Computed values

Crystal, Symmetry, System, Method, Remark, Electron affinity (EA) [eV]
ordered InSe0.75S0.25, Cm, "2D sheet, 2 monolayers", PBE+D3(BJ), doubtful, 4.6